Q: What does r2SCAN+rVV10 with PBEsol's Born charges and ε∞ give for perovskite-type SrTiO$_{3}$ co-doped on the Ti sublattice with 1 Y and 1 Nb per 4 formula units (0 K clamped monodomain response, lowest-energy atomic arrangement found, zero-stress geometry in P1, axes a$_{pc}$ ≤ b$_{pc}$ ≤ c$_{pc}$) (remark: this method missed its lab check; the cell is polar, so this may be a frozen ferroelectric's response; omits the quantum motion that keeps real SrTiO3 non-polar)?
A: The lowest principal static permittivity is 32.1, the middle principal static permittivity is 40.5 and the highest principal static permittivity is 45.2.

Task: estimate the LAK + Landauer transport result for an interstitial O atom at the asymmetrical (3 $\bar{4}$ 0)/(2 $\bar{1}$1 10) boundary of a Σ75 (52.2°) bicrystal of CsCl-type NiAl (position 73 in the MLIP stability order of 141 sites (most stable = 1), coverage of 0.81 solute atoms per nm²) (remark: the same calculation in r2SCAN missed its lab check on pure metals' clean boundaries; it moved off that site as it relaxed; may depend on the cell's size; may not be converged).
Answer: specific resistance added to the clean boundary's 0.093 fΩ m², specific resistance 0.871 fΩ m², mean electron reflection probability (incident from the (3 -4 0) grain) 47.0 %, mean electron reflection probability (incident from the (2 -11 10) grain) 47.6 % and Landauer conductance per area 0.5429 ×10¹⁵ S/m²

Q: What does rev-vdW-DF2 give for the CHCHCHC* + O* → CCHCHC* + OH* step on the (10$\bar{1}$1) surface of Ru (remark: this method missed its lab check)?
A: The activation barrier from the separately adsorbed reactants is 1.41 eV.

Q: What does harmonic transition-state theory on optB88-vdW//rev-vdW-DF2 give for Al–I scission (Al(N(CH$_{3}$)$_{2}$)I2* → Al(N(CH$_{3}$)$_{2}$)I* + I*) on the Al termination of γ-TiAl(110) (remark: the same calculation in rev-vdW-DF2 missed its lab check on barriers)?
A: The log10 of the forward rate constant in s⁻¹ (200 °C) is 11.9, the log10 of the forward rate constant in s⁻¹ (300 °C) is 12.0, the log10 of the forward rate constant in s⁻¹ (400 °C) is 12.1, the log10 of the backward rate constant in s⁻¹ (300 °C, per site at unit coverages) is 11.5 and the log10 of the reaction probability per collision from the gas (300 °C) is 0.0.